Simulation summary

We ran r2SCAN+rVV10 on the reaction O-H* + RuCp2 → O-Ru(C5H5)* + CpH (RuCp2 = bis(cyclopentadienyl)ruthenium) on methylated amorphous SiO₂ with 2.8 × 10¹⁴ Si-CH₃/cm² and 1.4 × 10¹⁴ OH/cm² (SiOCH model) (1.45 nm² supercell) (remark: one patch of a glass that a learned potential made; the slab may have a lower form) and found that its transition-state Bader charge of the reacting O atom is -1.45 e, its transition-state Bader charge of the reacting H atom is 0.42 e and its transition-state Bader charge of the reacting Ru atom is 0.81 e.
We ran r2SCAN+rVV10 on the reaction Hf(NMe2)4 → Hf(NMe2)3* + NMe2* (Hf(NMe2)4 = tetrakis(dimethylamido)hafnium) on amorphous HfO2 with 6.7 OH per nm² (1.19 nm² cell) (remark: one patch of a glass that a learned potential made) and found that its transition-state Bader charge of the reacting O atom is -1.32 e and its transition-state Bader charge of the reacting N atom is -1.23 e.